Computed values

crystal & symmetry & system & method & remark & result \\
\hline
IrLaSr₂O₆ & #148 & - & DFT (r2SCAN) & - & Curie point 113 K; magnon stiffness 202 meV Å²; exchange stiffness constant 1.1 pJ/m \\
NpRb₂S₂Cl₂ & #139 & Mössbauer signal from 237Np nuclei & r2SCAN+rVV10 & - & isomer shift at Np nuclei (NpAl₂ standard) -4 mm/s \\
FeP₂(010)/GeSb₂Te₄(0001) interface & - & - & r2SCAN+rVV10 with HSE06 band edges & this method missed its lab check & barrier height for electrons going from the substrate to the film 0.36 eV \\
V₂TiBi₆O₁₆ & #5 & - & DFT (r2SCAN) & - & electron polaron mass 4.1 m_0 \\